First-principles data

[DD-PBE0 on HSE06 geometries] rutile TiO2 [P42/mnm], vacancy of O, charge 0, spin 1, about C1 symmetry, nucleus: Ti with 6 O at 1.98 to 2.05 Å, 7.52 Å from the atom with the most spin (remark: hardly checked against measurements for such a metal; the orbital term is left out, and may be large): axial ⁴⁷Ti hyperfine coupling b (A∥ = a + 2b) = 5.22 MHz